First-principles data

Task: estimate the r²SCAN+rVV10 result for amorphous SiO2–Na2O (79.5 mol% SiO2, 20.5 mol% Na2O) (remark: a learned potential made the glass; this method failed its lab check; its conductivities tend to be low).
Answer: Allen–Feldman (AF) thermal conductivity at T = 300 K 0.809 W/(m·K) and α(300 K) 0.430 mm²/s

Task: estimate the r²SCAN+rVV10 result for amorphous Si0.66Al0.34O0.82N0.67 (remark: a learned potential made the glass; this method failed its lab check; its conductivities tend to be low).
Answer: Allen–Feldman (AF) thermal conductivity at T = 300 K 1.25 W/(m·K) and α(300 K) 0.592 mm²/s

Task: estimate the r²SCAN+rVV10 result for amorphous Al2O3–ZrO2–Ta2O5–Nb2O5 (30.6 mol% Al2O3, 38.7 mol% ZrO2, 16.9 mol% Ta2O5, 13.7 mol% Nb2O5) (remark: a learned potential made the glass; this method failed its lab check; its conductivities tend to be low).
Answer: Allen–Feldman (AF) thermal conductivity at T = 300 K 0.907 W/(m·K) and α(300 K) 0.374 mm²/s

Q: What does r²SCAN+rVV10 give for amorphous Te53Sb47 (remark: a learned potential made the glass; this method failed its lab check; its conductivities tend to be low)?
A: The Allen–Feldman (AF) thermal conductivity at T = 300 K is 0.158 W/(m·K) and the α(300 K) is 0.137 mm²/s.

Task: estimate the r²SCAN+rVV10 result for amorphous Sb43Te35Ge22 (remark: a learned potential made the glass; this method failed its lab check; its conductivities tend to be low).
Answer: Allen–Feldman (AF) thermal conductivity at T = 300 K 0.161 W/(m·K) and α(300 K) 0.129 mm²/s

Q: What does r²SCAN+rVV10 give for amorphous SiO2–ZnO–Al2O3 (71.7 mol% SiO2, 19.6 mol% ZnO, 8.7 mol% Al2O3) (remark: a learned potential made the glass; this method failed its lab check; its conductivities tend to be low)?
A: The Allen–Feldman (AF) thermal conductivity at T = 300 K is 0.871 W/(m·K) and the α(300 K) is 0.454 mm²/s.

Q: What does r²SCAN+rVV10 give for amorphous Ge32Se28Te21S19 (remark: a learned potential made the glass; this method failed its lab check; its conductivities tend to be low)?
A: The Allen–Feldman (AF) thermal conductivity at T = 300 K is 0.139 W/(m·K) and the α(300 K) is 0.111 mm²/s.

Task: estimate the r²SCAN+rVV10 result for amorphous In82Mg18 oxide (remark: a learned potential made the glass; this method failed its lab check; its conductivities tend to be low).
Answer: Allen–Feldman (AF) thermal conductivity at T = 300 K 0.792 W/(m·K) and α(300 K) 0.313 mm²/s

Task: estimate the r²SCAN+rVV10 result for amorphous HfO2–TiO2–Lu2O3 (53.4 mol% HfO2, 33 mol% TiO2, 13.6 mol% Lu2O3) (remark: a learned potential made the glass; this method failed its lab check; its conductivities tend to be low).
Answer: Allen–Feldman (AF) thermal conductivity at T = 300 K 0.832 W/(m·K) and α(300 K) 0.324 mm²/s

Q: What does r²SCAN+rVV10 give for melt-quenched amorphous Hf-Lu-Si-O-N (cation ratio Hf:Lu:Si = 55:40:5, N/(N+O) = 0.5) (remark: a learned potential made the glass; this method failed its lab check; its conductivities tend to be low)?
A: The Allen–Feldman (AF) thermal conductivity at T = 300 K is 0.718 W/(m·K) and the α(300 K) is 0.310 mm²/s.

Task: estimate the r²SCAN+rVV10 result for amorphous La0.6Zr0.4O1.58N0.08 (remark: a learned potential made the glass; this method failed its lab check; its conductivities tend to be low).
Answer: Allen–Feldman (AF) thermal conductivity at T = 300 K 0.764 W/(m·K) and α(300 K) 0.349 mm²/s

Task: estimate the r²SCAN+rVV10 result for amorphous B22H32N31Si15 (density 1.967 g/cm³) (remark: a learned potential made the glass; this method failed its lab check; its conductivities tend to be low).
Answer: Allen–Feldman (AF) thermal conductivity at T = 300 K 0.758 W/(m·K) and α(300 K) 0.416 mm²/s

Task: estimate the r²SCAN+rVV10 result for amorphous Si29Ga8Te63 (remark: a learned potential made the glass; this method failed its lab check; its conductivities tend to be low).
Answer: Allen–Feldman (AF) thermal conductivity at T = 300 K 0.120 W/(m·K) and α(300 K) 0.110 mm²/s

Task: estimate the r²SCAN+rVV10 result for amorphous B67H24N9 (density 1.426 g/cm³) (remark: a learned potential made the glass; this method failed its lab check; its conductivities tend to be low).
Answer: Allen–Feldman (AF) thermal conductivity at T = 300 K 0.626 W/(m·K) and α(300 K) 0.365 mm²/s

Q: What does r²SCAN+rVV10 give for amorphous Al2O3–ZrO2–HfO2 (46 mol% Al2O3, 39.4 mol% ZrO2, 14.6 mol% HfO2) (remark: a learned potential made the glass; this method failed its lab check; its conductivities tend to be low)?
A: The Allen–Feldman (AF) thermal conductivity at T = 300 K is 1.12 W/(m·K) and the α(300 K) is 0.443 mm²/s.

Task: estimate the r²SCAN+rVV10 result for amorphous Sb35Se30As20Sn15 (remark: a learned potential made the glass; this method failed its lab check; its conductivities tend to be low).
Answer: Allen–Feldman (AF) thermal conductivity at T = 300 K 0.175 W/(m·K) and α(300 K) 0.127 mm²/s

Task: estimate the r²SCAN+rVV10 result for amorphous SnO2–SiO2–In2O3 (60.1 mol% SnO2, 30.6 mol% SiO2, 9.3 mol% In2O3) (remark: a learned potential made the glass; this method failed its lab check; its conductivities tend to be low).
Answer: Allen–Feldman (AF) thermal conductivity at T = 300 K 0.666 W/(m·K) and α(300 K) 0.293 mm²/s

Q: What does r²SCAN+rVV10 give for amorphous Si43N29H28 at 2.331 g/cm³ (remark: a learned potential made the glass; this method failed its lab check; its conductivities tend to be low)?
A: The Allen–Feldman (AF) thermal conductivity at T = 300 K is 0.769 W/(m·K) and the α(300 K) is 0.407 mm²/s.

Task: estimate the r²SCAN+rVV10 result for amorphous Hf38Zr29La21Mg12 oxynitride with 40% N (remark: a learned potential made the glass; this method failed its lab check; its conductivities tend to be low).
Answer: Allen–Feldman (AF) thermal conductivity at T = 300 K 0.749 W/(m·K) and α(300 K) 0.328 mm²/s

Task: estimate the r²SCAN+rVV10 result for amorphous Ta2O5–HfO2–SiO2 (39.9 mol% Ta2O5, 50.3 mol% HfO2, 9.8 mol% SiO2) (remark: a learned potential made the glass; this method failed its lab check; its conductivities tend to be low).
Answer: Allen–Feldman (AF) thermal conductivity at T = 300 K 0.684 W/(m·K) and α(300 K) 0.305 mm²/s

Q: What does r²SCAN+rVV10 give for amorphous ZrO2-Ta2O5 (molar ratio 86.4:13.6) (remark: a learned potential made the glass; this method failed its lab check; its conductivities tend to be low)?
A: The Allen–Feldman (AF) thermal conductivity at T = 300 K is 0.943 W/(m·K) and the α(300 K) is 0.382 mm²/s.

Q: What does r²SCAN+rVV10 give for amorphous ZrO2–Bi2O3–TiO2 (62.5 mol% ZrO2, 25 mol% Bi2O3, 12.5 mol% TiO2) (remark: a learned potential made the glass; this method failed its lab check; its conductivities tend to be low)?
A: The Allen–Feldman (AF) thermal conductivity at T = 300 K is 0.751 W/(m·K) and the α(300 K) is 0.325 mm²/s.

Task: estimate the r²SCAN+rVV10 result for amorphous SiO2–Al2O3–CaO (59 mol% SiO2, 15.6 mol% Al2O3, 25.4 mol% CaO) (remark: a learned potential made the glass; this method failed its lab check; its conductivities tend to be low).
Answer: Allen–Feldman (AF) thermal conductivity at T = 300 K 0.948 W/(m·K) and α(300 K) 0.467 mm²/s

Q: What does r²SCAN+rVV10 give for amorphous In2O3–ZnO–SnO2–GeO2 (17.6 mol% In2O3, 34.1 mol% ZnO, 31.8 mol% SnO2, 16.5 mol% GeO2) (remark: a learned potential made the glass; this method failed its lab check; its conductivities tend to be low)?
A: The Allen–Feldman (AF) thermal conductivity at T = 300 K is 0.747 W/(m·K) and the α(300 K) is 0.298 mm²/s.